At the r2SCAN+rVV10 level, a shorted capacitor of polar (Pca21) Hf0.5Zr0.5O2 (001) between W(110) electrodes (8 cation planes thick, ordered alloy, bcc W strained to fit the film, abrupt single-domain model, polarization counted from cubic fluorite, with Sr in place of all the outermost cations and 1 O removed for each outermost cation at its top interface, polarized toward the top interface, at the interface that the polarization points away from) (remark: not checked against measurements; the film became distorted at an interface) shows a surface density of contacts between the film's Zr and the electrode's W of 13.9 per nm², a minimum d(Zr–W) across the interface (film Zr, electrode W) of 2.96 Å and an average contact length d_avg from zirconium in the film to tungsten in the electrode of 3.44 Å.